First-principles data

Task: estimate the DFT-HSE06 result for a (010) slab of orthorhombic PdAu4Al [Amm2, No. 38] (6.0 Å film).
Answer: computed band gap 0.0 eV

Q: What does r2SCAN+SOC give for a (010) slab of monoclinic Zr2RhAu6 [C2/m, No. 12] (7.7 Å film)?
A: The computed band gap is 0.0 eV.

Task: estimate the DFT (LDA) result for orthorhombic CsNa2H3 [Immm, No. 71].
Answer: computed band gap 1.4 eV

Task: estimate the PBEsol+DMFT result for cubic ordered CoGa0.5Al0.5 [Fm-3m, No. 225].
Answer: computed band gap 0.0 eV

Task: estimate the optPBE-vdW result for HgZn4STe4 [F222].
Answer: computed band gap 0.3 eV

Task: estimate the DFT-HSE06 result for Al6NP3As2 [Pm].
Answer: computed band gap 0.8 eV

Q: What does GW (G0W0@r2SCAN) give for Sr4Li4CuAg3O8 [Pm]?
A: The computed band gap is 3.0 eV.

Q: What does BEEF-vdW give for a (010) slab of monoclinic LaY2ScO6 [Cm, No. 8] (7.4 Å film)?
A: The computed band gap is 2.6 eV.

Q: What does DFT-HSE06 give for a (110) slab of orthorhombic ordered TiNiGe0.5Si0.5 [Pmc21, No. 26] (9.7 Å film)?
A: The computed band gap is 0.0 eV.

Q: What does DFT-r2SCAN give for a (001) slab of monoclinic KNaZnSe2 [C2/c, No. 15] (8.1 Å film)?
A: The computed band gap is 2.5 eV.

Q: What does DFT-HSE06 give for a (110) slab of tetragonal AgCl (silver chloride) [P42/mnm, No. 136] (7.5 Å film) (remark: doubtful: the cells may differ in a second way, such as a distortion that only some of them made, so their differences needn't come from the stated change)?
A: The computed band gap is 3.3 eV.
Measurements on bulk AgCl (Fm-3m) find a band gap of 3.2 eV (298 K).

Q: What does rVV10 give for rhombohedral CdBr2 (cadmium bromide) [R-3m, No. 166]?
A: The computed band gap is 2.4 eV.

Q: What does evGW0@r2SCAN give for the (010) surface of ZnInNO [Pmc21] (5.8 Å film) (remark: doubtful: the cells may differ in a second way, such as a distortion that only some of them made, so their differences needn't come from the stated change)?
A: The computed band gap is 2.7 eV.

Task: estimate the DFT-HSE06 result for a (311) slab of cubic BaBi3 [Pm-3m, No. 221] (9.1 Å film).
Answer: computed band gap 0.0 eV

Task: estimate the DFT-PBEsol result for hexagonal Zr3CoRuSn3 [P-62c, No. 190].
Answer: computed band gap 0.0 eV

Q: What does DFT-HSE06 give for a (001) slab of monoclinic Ta10W [C2/m, No. 12] (6.2 Å film)?
A: The computed band gap is 0.0 eV.

Q: What does HISS give for rhombohedral Ba4Zn2In [R-3m, No. 166]?
A: The computed band gap is 0.0 eV.

Q: What does HISS give for a (11-20) slab of rhombohedral ordered In0.25Ga0.75As0.25Sb0.75 [R3m, No. 160] (6.5 Å film)?
A: The computed band gap is 0.8 eV.

Q: What does DFT-HSE06 give for a thin film exposing the (001) face of Ba4PbAt4 (about 11 Å thick (on the ordered crystal's own axes), with I for the outermost At)?
A: The computed band gap is 0.8 eV.

Q: What does HISS+SOC give for monoclinic ordered Hf2.75Ti0.25N4 [Pm, No. 6]?
A: The computed band gap is 2.4 eV.

Q: What does r2SCAN+D3(BJ) give for triclinic CuAgN2C2O2 [P-1, No. 2]?
A: The computed band gap is 2.0 eV.

Task: estimate the DFT-PBEsol result for a (11-20) slab of hexagonal LuAgSn [P63mc, No. 186] (9.2 Å film).
Answer: computed band gap 0.0 eV

Task: estimate the DFT-HSE06 result for a thin film exposing the (110) face of Sr2Sn2Bi (about 9 Å thick (on the ordered crystal's own axes)).
Answer: computed band gap 0.0 eV

Q: What does HISS give for a (110) slab of tetragonal ordered Ba0.5Sr1.5Zn [P4mm, No. 99] (11.1 Å film)?
A: The computed band gap is 0.0 eV.